Calculated properties

Within LDA, cubic magnesium cadmium gallium oxide MgCdGa₄O₈ (space group F4̄3m, cubic) (remark: doubtful) is found to have a hole conductivity effective mass (directional harmonic mean) of 3.175 mₑ.